Calculated properties

1. Zr-doped PbTiO$_3$ perovskite (4 Zr replacing Ti per 8 f.u.), single SQS, relaxed to zero stress: r2SCAN+rVV10 (remark: not checked against measurements) E − 0.5 E(perovskite PbTiO$_3$) − 0.5 E(perovskite PbZrO$_3$) 62.5 meV per formula unit